1. Co2 Pt1 (#164), -1% biaxial strain in the (0001) plane: r²SCAN calculated band gap 0.0 eV
2. Al1 Mo5 (#65): GGA-PBEsol (remark: without LO-TO splitting) highest zone-center phonon frequency 322 cm⁻¹
3. Nb1 Zn6 Zr1 (#65), P4/mmm order: MACE-MPA-0 (machine-learned potential) volume 16 Å³ per atom
4. B1 Ga1 P2 (#160), on the lattice of GaBAs2: r²SCAN shear modulus (Hill average) 65.13 GPa, Young's modulus (Hill average) 143.4 GPa, elastic constant C11 139.6 GPa, elastic constant C12 22.77 GPa, elastic constant C13 8.28 GPa